DFT results

With RPBE-D3//r2SCAN+rVV10, we obtain for thiophene adsorbed on bare Cu2O(111) (molecular adsorption, coverage 0.81 nm⁻²) (remark: not checked against measurements) an E_slab+ads − E_slab − E_ads,free of -1.44 eV.
With HSE06-D3//r2SCAN+rVV10, we obtain for MoO2Cl2 adsorbed on Ge(100)-(2×1), with one H on each dimer atom (coverage 0.78 per nm², intact) (remark: not checked against measurements; at best metastable, as a reacted form is lower in r2SCAN+rVV10) an E_slab+ads − E_slab − E_ads,free of -0.68 eV.
Calculations on AlCl2I adsorbed on the Al-terminated Al3Ta(110) surface with RPBE//rev-vdW-DF2 (remark: the same calculation in rev-vdW-DF2 missed its lab check) yield a chemisorption or physisorption energy (negative if bound) of -1.49 eV and a formation energy taking Al(s), HCl(g), HI(g) and H2(g) as the reference states of -4.30 eV.
With r2SCAN+rVV10, we obtain for ZnEt2 adsorbed on θ-TaN(0001), with a full layer of NH in the places of the next N (molecular adsorption, coverage 1.12 nm⁻²) (remark: not checked against measurements; an idealized termination) an E_slab+ads − E_slab − E_ads,free of -0.63 eV.
With rev-vdW-DF2, we obtain for CO adsorbed on Al/Ni-terminated NiAl(110) precovered with 5.3 Al(CH3) per nm² (0.94 nm² cell) (remark: this method missed its lab check on clean surfaces) a chemisorption or physisorption energy (negative if bound) of -1.32 eV and a coverage-induced change in adsorption energy from the clean surface (positive if weaker) of -0.03 eV.
Calculations on cyclic CH(SiCl3)CHCHCHCH adsorbed on the Si-terminated TiSi(210) surface (lattice parameters b < c < a) with rev-vdW-DF2 (remark: this method missed its lab check) yield a chemisorption or physisorption energy (negative if bound) of -1.02 eV and an E_form using HCl, SiH4, CH4 and H2 gases as references of 2.42 eV.
Calculations on CO2 adsorbed on fluorinated monoclinic HfO2(001) with 7.6 bridging F per nm² (molecular adsorption, coverage 0.95 nm⁻²) with rev-vdW-DF2//r2SCAN+rVV10 (remark: not checked against measurements; one of several forms of this termination; the surface is metastable, as it has a lower form) yield an E_slab+ads − E_slab − E_ads,free of -0.45 eV.
Calculations on N(ads) on amorphous SiO2, OH coverage 4.1 groups/nm² (surface concentration 0.69E14 cm-2) with ωB97M-V//r2SCAN+rVV10 (remark: the same calculation in r2SCAN+rVV10 missed its lab check; one small patch, and a learned potential made the glass; the surface is metastable, as it has a lower form; a bond of the surface opens) yield an E_slab+ads − E_slab − E_ads,free of -1.04 eV and an adsorption energy E_ads, with ½ E(N2) as the adsorbate reference of 3.97 eV.
Calculations on ZrCl4-adsorbed hydroxylated bixbyite Y2O3 (111) surface, 3.1 bridging OH groups/nm² (molecular adsorption, coverage 0.52 nm⁻²) with HSE06-D3//r2SCAN+rVV10 (remark: not checked against measurements; at best metastable, as a reacted form is lower in r2SCAN+rVV10; a bond of the surface opens) yield an E_slab+ads − E_slab − E_ads,free of -3.90 eV.
Calculations on Al(CH3)3 adsorbed on Ru(0001) precovered with 13.8 Al per nm² (1.02 nm² cell) with rev-vdW-DF2 (remark: this method missed its lab check on clean surfaces; an adsorbed state may be short-lived) yield a chemisorption or physisorption energy (negative if bound) of -0.57 eV.
Calculations on In(NMe2)3 adsorbed on hydroxylated bixbyite In2O3(111), with 3.4 bridging OH per nm² (coverage 0.56 per nm², intact) with r2SCAN+rVV10 (remark: not checked against measurements; counts from the monomer, though the vapour can be largely dimers; at best metastable, as a reacted form is lower in r2SCAN+rVV10; a bond of the surface opens) yield an E_slab+ads − E_slab − E_ads,free of -3.32 eV.
With RPBE//rev-vdW-DF2, we obtain for HI on Cl/Mo(110) at an Cl precoverage of 8.9 atoms/nm² (cell cross-section 1.12 nm^2) (remark: the same calculation in rev-vdW-DF2 missed its lab check on clean surfaces) a chemisorption or physisorption energy (negative if bound) of 0.14 eV.
Calculations on BuNH2 adsorbed on Co(0001), with a full layer of H in fcc hollows (molecular adsorption, coverage 1.19 nm⁻²) with r2SCAN+rVV10 (remark: not checked against measurements) yield an E_slab+ads − E_slab − E_ads,free of -0.59 eV.
With ωB97M-V//r2SCAN+rVV10, we obtain for AlMe3 adsorbed on a free monolayer of h-BN (coverage 0.74 per nm², intact) (remark: not checked against measurements; counts from the monomer, though the vapour can be largely dimers) an E_slab+ads − E_slab − E_ads,free of -0.68 eV.
With r2SCAN+rVV10//rev-vdW-DF2, we obtain for N2 adsorbed on Sc/Si-terminated ScSi(010) (axes c < a < b) (remark: the same calculation in rev-vdW-DF2 missed its lab check) a chemisorption or physisorption energy (negative if bound) of -0.73 eV and an E_form using NH3 gas and H2 gas as references of 1.26 eV.
With r2SCAN+rVV10, we obtain for SiMe3(NHSiMe3) adsorbed on TiN(111), with a full layer of O in the places of the next N, and H on one O in three (molecular adsorption, coverage 0.62 nm⁻²) (remark: not checked against measurements; an idealized termination) an E_slab+ads − E_slab − E_ads,free of -1.04 eV.